compound; space group; system; method; calculated bandgap [eV]
AgAl4; P-6m2; +2% biaxial strain in the (11-20) plane, other dimensions held; PBE; 0.00